First-principles data

1. orthorhombic Nb<sub>6</sub>AlGaC<sub>2</sub> [Amm2, no. 38], (010) plane strained biaxially by +2%: DFT-PBEsol (remark: doubtful: the average over energy may be far from the value at the Fermi level itself, and can even change the other way) density of states N(E) averaged over approximately E<sub>F</sub> ± 0.2 eV 0.448 states/eV per atom
2. trigonal VNb<sub>3</sub>C<sub>2</sub>N<sub>2</sub> [P3m1, no. 156]: r2SCAN+rVV10 formation energy from the elements -0.8 eV per atom